Formula; Symmetry; Case; Theory; Remark; Highest Γ-point phonon frequency [cm^-1]
LaSc2Ga2; I4/mmm; -; HSE06; without LO-TO splitting; 237
FrLuTe2; P63/mmc; -; PET-MAD-S 1.6+D3(BJ) (machine-learned potential); without LO-TO splitting; 142
CsSn4Bi3; P4/mmm; -; AM05; without LO-TO splitting; 140
Al2PSb; P3m1; -1.5% uniaxial strain along [11-20]; PBEsol; without LO-TO splitting; 414
La2Br4ICl; Amm2; shear strain of +2.4% between the [010] and [100] directions; PBEsol; without LO-TO splitting; 216
RuCu2Ag; P3m1; -; MACE-MPA-0 (machine-learned potential); without LO-TO splitting; 209
YFeSi; P4/nmm; -; PBEsol; without LO-TO splitting; 393
Ga4AlN5; R3m; -; PBEsol; without LO-TO splitting; 772
Ga6AlN7; R3m; -; PBEsol; without LO-TO splitting; 781
Sr3Ca3GeO8; C2/m; (001)-plane biaxial strain: -3%; r2SCAN; without LO-TO splitting; 594
Rb2LaBiTe4; P2/m; -; r2SCAN; without LO-TO splitting; 139
ScZrRuCo; P4mm; -; r2SCAN; without LO-TO splitting; 309
Ti2NbC2; C2/c; -; PBEsol; without LO-TO splitting; 672
Be3Zn2SeTe4; R3m; uniaxially strained by -2.25% along [11-20], zero transverse strain; PBEsol; without LO-TO splitting; 531
Cs3KAu4; Pm-3m; -; PET-MAD-S 1.6 (machine-learned potential); without LO-TO splitting; 72
Al4NP2As; Cm; in the Ga4NP2As lattice; PBEsol; without LO-TO splitting; 621